Calculations on trigonal AsGe2SbTe5 (P3m1) with DFT-LDA (remark: doubtful: it includes the strain energy of another functional's geometry) yield an energy of formation of -0.1 eV per atom. With MS2, we obtain for orthorhombic CHfSiSn (Pmm2) (remark: doubtful: it includes the strain energy of another functional's geometry) an energy of formation of 0.4 eV per atom. Calculations on monoclinic ordered Sc0.6In0.4N (C2/m) with PET-OMAD-S (machine-learned potential) yield an energy of formation of -1.2 eV per atom. Calculations on rhombohedral CrNaSe2 (R-3m) with SevenNet-0 (machine-learned potential) yield an energy of formation of -0.8 eV per atom.